DFT results

Crystal, Space group, Case, Theory, Remark, Result
hexagonal Sc3AlO, #194, -, PBEsol, without LO-TO splitting, highest zone-center phonon frequency 592 cm⁻¹
tetragonal ordered Sc0.5Al0.5N, #115, at 2 GPa, r²SCANh, -, volume 12.2 Å³ per atom
4H-Ge, P63/mmc, -2.4% uniaxial strain along [11-20], HSE06, -, calculated band gap 0.51 eV
orthorhombic Mg2LiCuV2O8, #38, -, MS0, -, calculated band gap 1.59 eV
MgPd2Zn3, P6/mmm, -, PET-OMAD-S (machine-learned potential), without LO-TO splitting, highest zone-center phonon frequency 289 cm⁻¹
Rb2SeF6, Fm-3m, -, PET-MAD-S 1.6 (machine-learned potential), -, volume 17.3 Å³ per atom
TiRhAl2, I4/mmm, at 4.5 GPa, HISS, -, lowest optical phonon at the zone centre (negative if imaginary) -596.3 cm⁻¹
RuSbAs, Pmn21, on the lattice of NiSbAs, HSE12, -, density of states within about 0.2 eV of the Fermi level 0.493 states/eV per atom
orthorhombic Hf3Ru, #71, -, r2SCAN, -, volume 19.4 Å³ per atom
Au3Hg2, I4/mmm, -, PET-OMAD-S (machine-learned potential), -, volume 18.4 Å³ per atom
scheelite-type CaMoO4, I41/a, +2% biaxial strain in the (001) plane, r2SCAN, -, "energy relative to the unstrained cell 5.301 meV/atom; mean in-plane stress, positive in tension 3.109 GPa"
rhombohedral Sc2PC, #166, -, r2SCAN, doubtful: two programs disagree under PBEsol, "Drude plasma energy (along c) 1.678 eV; resistivity times mean free path, ρλ (along c) 83.82 10⁻¹⁶ Ω m²"